| Compound | Symmetry | Case | Theory | Remark | Result | measured |
|---|---|---|---|---|---|---|
| NiLa2O3F2 | Cccm | - | r²SCAN+U | - | net magnetic moment μ 0.00 μB per atom | - |
| Al2Cu2Te3Se | C2 | Mg_Cu defect | hybrid DFT (HSE06) | - | transition level ε(−1/+1) measured from the VBM 1.90 eV; transition level ε(−1/+1) measured down from the CBM 0.15 eV | - |
| alpha-Al2O3 | R-3c | interstitial Zn, in the growth that favours it most | r²SCAN with HSE06 band edges | further charges may be stable | midgap formation energy 5.42 eV | - |
| TiScSbO6 | P-31c | N_O defect, under the most favorable growth conditions for the defect | r²SCAN with HSE06 band edges | further charges may be stable | midgap formation energy 3.63 eV | - |
| MgZn2N2 | P-3m1 | Al on Zn's site | hybrid DFT (HSE06) | - | transition level ε(0/+1) measured from the VBM 1.45 eV; transition level ε(0/+1) measured down from the CBM 0.00 eV | - |
| In2Ba3O6 | I4/mmm | Va_Ba defect, atomic position 4e: 0, 0, 0.18 | r²SCAN with HSE06 band edges | further charges may be stable | zero-phonon line for electron capture in charge state -1 1.49 eV; lattice relaxation energy for electron capture by the -1 charge state 0.78 eV; mean phonon energy ħω for electron capture at q = -1 41 meV; lower bound on the Huang–Rhys factor S for electron capture in charge state -1 19.1; classical activation energy for non-radiative electron capture by a centre of charge -1 0.16 eV; peak emission energy Eem for electron capture at charge -1 (if radiative) 0.71 eV | - |
| AgAcCaTe3 | P21/m | F_Te defect, Wyck. 2e, frac. coords 0.57 0.25 0.34, defect's lowest-energy growth limit | r²SCAN+rVV10 with HSE06 band edges | - | midgap formation energy 1.84 eV | - |
| NiAg2O2(11-2) surface | C2/m | AgO termination above Ni | DFT (r2SCAN) | - | specific surface energy 0.79 J m-2 | - |
| PtOF2 | Pca21 | F_i defect, equilibrated with the crystal's decomposition phases | r²SCAN+rVV10 with HSE06 band edges | - | midgap formation energy 3.13 eV | - |
| Cu2SiSeS2 | Imm2 | substitutional vanadium impurity at the copper site, under the most favorable growth conditions for the defect | r²SCAN with HSE06 band edges | further charges may be stable | midgap formation energy 2.02 eV | - |
| BaAu3Ge | P4/nmm | (001) surface, ending in half a plane of Ba over Au | DFT (r2SCAN) | - | WF 2.52 eV | - |
| BaMg3TiN4 | Cm | K on Ba's site | DD-RSH-CAM | further charges may be stable | transition level ε(−1/0) measured from the VBM 1.03 eV; transition level ε(−1/0) measured down from the CBM 2.76 eV | - |
| Ti2PtBa4O10 | Cmce | Va_Pt defect | hybrid DFT (HSE06) | - | transition level ε(−4/−3) measured from the VBM 1.07 eV; transition level ε(−4/−3) measured down from the CBM 2.64 eV | - |
| Ta2V0.75Fe0.25O6 | P42/mnm | random alloy | r²SCAN+U | - | enthalpy of formation -2.99 eV per atom | - |
| Sr3Ta4O12 | Im-3 | (100) surface, ending in 2 O over Ta4O4 | DFT (r2SCAN) | - | WF 1.94 eV | - |
| PbxMn1−xSe (x = 0.75) | Fm-3m | configurationally random alloy | r²SCAN+rVV10 | - | cell volume per atom 26.8 Å^3/atom | - |
| tin(II) oxysulfate (Sn2O(SO4)) | P-421c | Li_Sn defect, atomic position 8e: 0.02, 0.29, 0.76 | r²SCAN with HSE06 band edges | - | transition level ε(−1/0) measured from the VBM 1.32 eV; transition level ε(−1/0) measured down from the CBM 3.28 eV | - |
| BaCu9Ge4 | I4/mcm | (110) surface, ending in Ba over CuGe and, on the other side, ending in CuGe over 2 Cu | DFT (r2SCAN) | - | surface energy averaged over both terminations 1.22 J m-2; tensile surface stress averaged over both faces and all in-plane directions 1.0 N/m | - |
| InZnPS | R3m | H_i defect | hybrid DFT (HSE06) | - | transition level ε(−1/+1) measured from the VBM 1.21 eV; transition level ε(−1/+1) measured down from the CBM 0.48 eV | - |
| Ca2Ir3Al9 | Cmcm | (110) surface, ending in Al over CaIr2Al5 | DFT (r2SCAN) | - | Δz of surface Al (positive away from the slab center) -0.14 Å | - |
| MoGaSrO5(110) surface | C2/c | O termination above Sr | r²SCAN+U | - | specific surface energy 0.70 J m-2 | - |
| baddeleyite (zirconia) | - | Si_Zr–Sr_Zr | hybrid DFT (HSE06) | - | association energy ((Si_Zr-Sr_Zr) (q = -2) formed from Si_Zr (q = 0) + Sr_Zr (q = -2), > 0 is attractive) 0.88 eV | - |
| PdU2S4 | Fdd2 | (111) surface, ending in half a plane of U over S and, on the other side, ending in half a plane of U over PdS | DFT (r2SCAN) | - | surface energy averaged over both terminations 0.76 J m-2; tensile surface stress averaged over both faces and all in-plane directions 0.2 N/m | - |
| wolframite-type gallium tantalate | P2/c | H_i defect | hybrid DFT (HSE06) | further charges may be stable | ZPL for capture of a valence-band hole (initial charge state 0) 4.84 eV; structural relaxation energy after a defect of charge 0 captures a hole 1.15 eV; mean phonon energy Eph for capture of a hole by the 0 charge state 70 meV; Huang–Rhys factor S (lower bound, hole capture, q = 0) 16.4; classical barrier for nonradiative hole capture in charge state 0 2.96 eV; vertical emission energy for radiative hole capture by the 0 state 3.69 eV | - |
| cesium manganese iodide (CsMnI3) | P63/mmc | (10-10) surface plane, CsI termination above 2 I, from the bulk band edges | hybrid DFT (HSE06) | - | ionization energy 5.65 eV | - |
| Sc5Ge3(10-11) surface | P63/mcm | half a layer of Sc termination above Ge, Sc, ScGe, Sc, Ge and 2 Sc | DFT (r2SCAN) | - | specific surface energy 1.62 J m-2 | - |
| alpha-quartz silica | - | C_O–C_O | hybrid DFT (HSE06) | the host may rearrange around C_O–C_O(+2); shallow levels aren't counted | highest charge state in which the defect is stable 2 e | - |
| L10 NiFe | P4/mmm | Va_Fe (q = 0) defect, at the Fe-rich extreme | DFT (r2SCAN) | - | formation energy of the unrelaxed defect 2.15 eV; ΔM_net -1.8 Bohr magnetons | - |
| zinc orthotitanate (Zn2TiO4) | Imma | (001) surface plane, Ti2O4 termination above Zn, from the bulk band edges | hybrid DFT (HSE06) | - | ionization energy 7.03 eV | - |
| BiAgP2S6 | P-1 | Va_Bi defect | hybrid DFT (HSE06) | - | transition level ε(−3/−1) measured from the VBM 0.76 eV; transition level ε(−3/−1) measured down from the CBM 1.16 eV | - |
| orthorhombic iron disilicide(100) surface | - | Fe termination above 4 Si, from the bulk band edges | DFT (r2SCAN) | - | ionization energy 4.43 eV | FeSi2 (β, Cmce): ionisation energy 4.71 eV (n-type epitaxial film, photoelectron threshold) |
| rock-salt CaSe | Fm-3m | F on Se's site | DD-RSH-CAM | - | transition level ε(0/+1) measured from the VBM 3.21 eV; transition level ε(0/+1) measured down from the CBM 0.39 eV | - |